First-principles data

* amorphous gallium zinc oxide with an atomic Ga:Zn ratio of 1:2, Zn atom (bonded to 4 O; 3.74 Å from the defect) at an O vacancy with one H 2.4 Å away (charge -1; as H on metal; the missing O was bonded to 1 Ga and 3 Zn; the metals nearest to the vacant site are Zn at 1.6 Å, Ga at 1.8 Å, Zn at 2.0 Å, Zn at 2.5 Å and Zn at 3.5 Å): r2SCAN meta-GGA (remark: not checked against measurements; a learned potential made the glass; metals trap two of the electrons, and in HSE06 such forms are almost never as stable as charge +1; without the cell's charged background, about 0.2 eV higher per unit of positive charge; with the core hole its sign may differ) initial-state Zn 1s core-level shift (CLS) from the mean Zn binding energy in the defect-free film 0.18 eV, initial-state Zn 1s core-level binding energy shift relative to the same atom in the defect-free structure -0.26 eV
* amorphous InGaZnO_x (In/Ga/Zn molar ratio 1/1/4), Zn atom (neighbours O at 1.96, 1.98 and 1.99 Å; H at 1.64 Å; nearest metal Zn at 2.97 Å; 1.64 Å from the defect) at interstitial H (charge -1; as H on metal; nearest metals Zn at 1.6 Å, Zn at 1.7 Å, Ga at 3.0 Å, Ga at 3.1 Å and Zn at 3.6 Å): r2SCAN meta-GGA (remark: not checked against measurements; a learned potential made the glass; usually not the lowest form at this charge; without the cell's charged background, about 0.2 eV higher per unit of positive charge; with the core hole its sign may differ) initial-state Zn 1s core-level shift (CLS) from the mean Zn binding energy in the defect-free film 0.22 eV, initial-state Zn 1s core-level binding energy shift relative to the same atom in the defect-free structure 0.25 eV